Simulation summary

* hydroxylated α-quartz SiO₂(0001) with 9.7 geminal silanols per nm², etch step (*O)2Si(OH)2 + HF(g) + H2O(g) → (*O)SiF(OH)2 + *OH + H2O(g) (HF breaking the Si-O back bond, with H2O as the proton's relay), surface area of 1.44 nm² per cell: RPBE//r²SCAN+rVV10 (remark: not checked against measurements) combined adsorption energy of the two reactant molecules before reaction (negative = exothermic) -0.57 eV, ΔE (separated reactants → separated products) 0.86 eV, E_rxn at the best site found, isolated reactants to isolated products 0.05 eV, reaction energy from the separated reactants to the adsorbed products, before desorption 0.70 eV